HSE06 on r²SCAN geometries run on melt-quenched amorphous InGaZnO₄ (quench rate 270 K/ps), O atom (bonded to 1 In, 2 Ga and 1 Zn at 1.88 to 2.08 Å), pristine structure from quench run 4 (remark: such values missed their lab check; a learned potential made the glass) finished: C_Q(¹⁷O) = 2.09 MHz